First-principles data

Task: estimate the r2SCAN+rVV10 result for the reaction Si-N + HBr → Si-Br + H-N of one molecule with one Si-N bond in hydrogenated amorphous silicon carbonitride (SiCN:H) with 39% H (modelled as Si36N22C28H54) (at one 1.76 Å bond picked as typical, with the attacked Si bonded to 1 H, 1 N and 2 C, and the leaving N to 3 Si at angles of 106° and 117° to the bond) (remark: this method missed its lab check on reaction energies; the glass is a bond-switching model).
Answer: reaction Gibbs energy at 25 °C and 1 bar partial pressure of each gas -0.39 eV, reaction Gibbs energy at 400 °C and 1 bar partial pressure of each gas 0.17 eV and reaction Gibbs energy at 900 °C and 1 bar partial pressure of each gas 0.90 eV

Q: What does r2SCAN+rVV10 give for the reaction Si-O + H2O → Si-OH + H-O of one molecule with one Si-O bond in phosphosilicate glass with one P to eight Si (modelled as Si32P4O74) (at one 1.62 Å bond picked as typical, with the attacked Si bonded to 4 O, and the leaving O to 2 Si at an angle of 148° to the bond) (remark: this method missed its lab check on reaction energies; the glass is a bond-switching model)?
A: The reaction Gibbs energy at 25 °C and 1 bar partial pressure of each gas is 0.95 eV, the reaction Gibbs energy at 400 °C and 1 bar partial pressure of each gas is 1.55 eV and the reaction Gibbs energy at 900 °C and 1 bar partial pressure of each gas is 2.30 eV.